First-principles data

With r²SCAN+D3(BJ), we obtain for the (100) face of V-Mo-Ru compound VMoRu (P4/nmm) (4.5 Å film) (remark: doubtful) a WF of 3.99 eV. Calculations on the (11-20) face of Ca-Mg compound Ca5Mg (P-6m2) (5.7 Å film) with PBEsol yield a WF of 2.85 eV. With HSE06, we obtain for the (10-10) face of Pt-Pd compound Pt2Pd7 (P-62m) (13.1 Å film) a WF of 5.53 eV. With r2SCAN, we obtain for the (111) face of V-Pd compound VPd3 (Pm-3m) (6.6 Å film) a WF of 4.69 eV. Calculations on the (110) face of IrGe2 (iridium germanide) (Fm-3m) (8.4 Å film) with LDA yield a WF of 4.66 eV. Calculations on the (110) surface of Cr4Al (I4/m) (9.0 Å film) with r2SCAN yield a WF of 3.91 eV. Calculations on a sheet of NbSnSe4 (niobium tin selenide) (C2/m) (2 layers) with r2SCAN (remark: doubtful) yield a WF of 5.51 eV. Calculations on the (001) surface of Sc6Ru5Ge (Immm) (20.2 Å film) with r²SCAN+D3(BJ)-ATM+SOC yield a WF of 4.04 eV. Calculations on the (100) face of Mg2ZnN2 (magnesium zinc nitride) (C2/m) (4.6 Å film) with r2SCAN yield a WF of 4.08 eV. With optB88-vdW, we obtain for the (10-10) face of Ca-Pd-Bi compound Ca6PdBi2 (P-62m) (21.7 Å film) a WF of 3.06 eV. Calculations on a (0001) film of Ca-Y compound CaY3 (about 11 Å thick ({0001} on the underlying hexagonal axes)) with LDA yield a WF of 3.34 eV. With r²SCAN+SOC, we obtain for the (10-10) face of YSc2S3 (yttrium scandium sulfide) (P-3m1) (12.9 Å film) a WF of 3.69 eV.